DFT results

formula	system	theory	remark	initial-state Si 2p core-level shift (CLS) in binding energy vs. pristine bulk, mean over 5 atoms 2.3 Å from the defect centre [eV]	initial-state ΔBE(Si 2p) vs. defect-free crystal (single atom at r = 2.4 Å from defect center) [eV]	initial-state ΔBE(Si 2p) vs. defect-free crystal (single atom at r = 3.3 Å from defect center) [eV]	initial-state Si 2p core-level shift (CLS) in binding energy vs. pristine bulk, mean over 3 atoms 3.4 Å from the defect centre [eV]	initial-state Si 2p core-level shift (CLS) in binding energy vs. pristine bulk, mean over 2 atoms 3.7 Å from the defect centre [eV]	initial-state Si 2p core-level shift (CLS) in binding energy vs. pristine bulk, mean over 2 atoms 3.8 Å from the defect centre [eV]
diamond cubic Si	interstitial Ni (Ni_i), charge state 0	DFT-r2SCAN	such values missed their lab check; one k-point can split like atoms by about 0.3 eV; the frozen core may make Si's shifts 10 to 20% too large	0.06	0.04	0.05	0.00	-0.03	-0.02